DFT results

| crystal | space group | method | theoretical band gap [eV] |
|---|---|---|---|
| TiMo2Si2C5 | R3m | DFT-LDA | 0.00 |